Calculated properties

## tetragonal MgHfPt14 (P4/mmm), neutral boron interstitial defect, 32 atoms/cell
HSE results
N(E) within ~0.4 eV of E_F: 0.688 states/eV per atom